Computed values

According to rev-vdW-DF2, the reaction MoHCp(CO)3* → MoCp(CO)3* + H* on Mo(110) precovered with 1.7 (Cp) per nm² (1.75 nm² of surface per periodic cell) (remark: this method missed its lab check on clean surfaces' barriers; the clean surface's value is doubtful) has a change in apparent activation energy relative to the clean surface, both measured from the gas phase of -0.16 eV.

According to r2SCAN+rVV10//rev-vdW-DF2, dissociation of adsorbed SiH2I2 into SiH2I* and I* on the Co/Si-terminated (100) surface of CoSi at an I precoverage of 5.1 nm⁻² (1.17 nm² of surface per periodic cell) (remark: the same calculation in rev-vdW-DF2 missed its lab check on clean surfaces' barriers; the layer rearranges into a higher form than its reference, and a lower one may exist; the search may have missed a lower arrangement of the layer; only an estimate, as no saddle converged; the slab's lower magnetic state isn't used; it binds differently on the clean surface) has a change in apparent activation energy relative to the clean surface, both measured from the gas phase of 3.45 eV.

At the r2SCAN+rVV10//rev-vdW-DF2 level, the reaction Rh(C2H4)2(acac)* + O* → Rh(CH3C(O)CHC(CH2)O)(C2H4)2* + OH* on Rh(111) precovered with 7.6 O per nm² (1.57 nm² cell, acac: acetylacetonate) (remark: the same calculation in rev-vdW-DF2 missed its lab check on clean surfaces' barriers; the layer has a lower arrangement that the search missed; the layer rearranges into a higher form than its reference, and a lower one may exist; the search may have missed a lower arrangement of the layer; the slab's lower magnetic state isn't used; it binds differently on the clean surface; the clean surface's cell may differ in width) shows a change in apparent activation energy relative to the clean surface, both measured from the gas phase of 1.84 eV.

According to r2SCAN+rVV10//rev-vdW-DF2, the reaction Ru(CH3)Cp(CO)2* → Ru(cyclo[CCHCHCHCH])(CH3)(CO)2* + H* on Ru(0001) precovered with 10.1 O per nm² (1.59 nm² of surface per periodic cell) (remark: the same calculation in rev-vdW-DF2 missed its lab check on clean surfaces' barriers; it binds differently on the clean surface) has a change in apparent activation energy relative to the clean surface, both measured from the gas phase of 2.99 eV.

At the rev-vdW-DF2 level, the reaction CH3CH2OH* → CH3CH2O* + H* on Ir(111) precovered with 1.9 hfac per nm² (1.61 nm² cell, hfac: hexafluoroacetylacetonate) (remark: this method missed its lab check on clean surfaces' barriers; the clean surface's cell may differ in width) shows a change in apparent activation energy relative to the clean surface, both measured from the gas phase of 0.02 eV.

According to RPBE//rev-vdW-DF2, the reaction SiCl4* → SiCl3* + Cl* on Ru/Si-terminated CsCl-type RuSi(110) precovered with 2.1 tmm per nm² (0.97 nm² cell, tmm: trimethylenemethane) (remark: DFT didn't follow the whole path; the clean surface's value is doubtful) has a change in apparent activation energy relative to the clean surface, both measured from the gas phase of -0.03 eV.